Simulation summary

We ran r²SCAN on HSE06 geometries on Si on Zr's site next to interstitial O in monoclinic ZrO2 (P21/c) (charge +1, spin 1/2, about C1 symmetry, nucleus: Zr with 7 O at 2.06 to 2.25 Å, 3.01 Å from the atom with the most spin) (remark: the sign means little, as η is near 1) and found that its ⁹¹Zr quadrupole coupling constant C<sub>Q</sub> is -23.9 MHz.
When W on Hf's site next to Y on Hf's site in HfZrO4 (Pc) (polar orthorhombic phase, Hf and Zr in alternate (001) planes, charge -1, spin 1, about C1 symmetry, nucleus: Zr with 7 O at 2.04 to 2.31 Å, 3.43 Å from the atom with the most spin) is calculated with PBEsol on HSE06 geometries (remark: not checked against measurements), the ⁹¹Zr quadrupole coupling constant C<sub>Q</sub> is -19.2 MHz.